Computed values

An In atom (bonded to 6 O; to 5 O without the defect; 2.81 Å from the defect) at interstitial H (charge -1; as a hydroxyl; nearest metals In at 2.5 Å, In at 2.5 Å, In at 2.8 Å, Zn at 2.8 Å and In at 3.0 Å) in amorphous InGaZnO4 (cooled at 270 K/ps) was studied in LAK on r²SCAN geometries (remark: such values missed their lab check, which had only other elements; a learned potential made the glass; metals trap two of the electrons, and in HSE06 such forms are almost never as stable as charge +1), where its ¹¹⁵In NQCC (C_Q) equals 206 MHz.